{"compound": "cadmium(II) selenide (CdSe)", "space_group": "Fm3̄m", "system": "(001) biaxial strain, ε = +2%", "method": "PET-MAD-S 1.6 (machine-learned potential)", "energy relative to the unstrained structure [meV/atom]": 6.316, "average of the two in-plane principal stresses (tension taken as positive) [GPa]": 2.106}
{"compound": "ordered Al₁.₅In₀.₅S₃", "space_group": "Cm", "system": "+3% biaxial strain parallel to (001), zero out-of-plane strain", "method": "DFT (PBEsol)", "energy relative to the unstrained structure [meV/atom]": 10.12, "average of the two in-plane principal stresses (tension taken as positive) [GPa]": 2.037}
{"compound": "PtSnHfSe₆", "space_group": "R3", "system": "+2.4% biaxial strain parallel to (0001), zero out-of-plane strain", "method": "rVV10", "energy relative to the unstrained structure [meV/atom]": 10.66, "average of the two in-plane principal stresses (tension taken as positive) [GPa]": 2.664}
{"compound": "CN", "space_group": "Pnnm", "system": "+2.4% biaxial strain parallel to (010), zero out-of-plane strain", "method": "DFT (PBEsol)", "energy relative to the unstrained structure [meV/atom]": 22.54, "average of the two in-plane principal stresses (tension taken as positive) [GPa]": 23.42}
{"compound": "B1 lead monoselenide", "system": "(110) biaxial strain, ε = +2.4%", "method": "DFT (r2SCAN)", "energy relative to the unstrained structure [meV/atom]": 9.724, "average of the two in-plane principal stresses (tension taken as positive) [GPa]": 2.128}
{"compound": "MoW₄Ta₂", "space_group": "R3̄m", "system": "[0001] axis strained uniaxially by -0.8%", "method": "PET-MAD-S 1.6 (machine-learned potential)", "energy relative to the unstrained structure [meV/atom]": 0.849, "σ (uniaxial, tension positive) [GPa]": -2.086}
{"compound": "fergusonite lanthanum orthoniobate", "system": "[001] axis strained uniaxially by -1.6%", "method": "WC", "energy relative to the unstrained structure [meV/atom]": 1.807, "σ (uniaxial, tension positive) [GPa]": -2.687}
{"compound": "yttrium indate (YInO₃)", "space_group": "Pnma", "system": "(001) biaxial strain, ε = -1.5%", "method": "CHGNet 0.3.0+D3(BJ) (machine-learned potential)", "energy relative to the unstrained structure [meV/atom]": 3.472, "average of the two in-plane principal stresses (tension taken as positive) [GPa]": -2.953}